First-principles data

## GaNbC₂ (P6₃mc)
PET-OMat-S (machine-learned potential) results
G_Hill: 55.02 GPa
Young's modulus (Voigt–Reuss–Hill average): 146.6 GPa
elastic modulus C11: 269.0 GPa
elastic modulus C12: 133.6 GPa
elastic modulus C13: 106.9 GPa
elastic modulus C33: 152.8 GPa